We ran HSE06@PBE on KMgBiH6 (space group P3m1, No. 156) and found that its calculated direct gap Eg,dir is 3.901 eV.
When CaSnO2 (space group P4mm, No. 99) is calculated with PBE0@PBE, the calculated direct gap Eg,dir is 3.066 eV.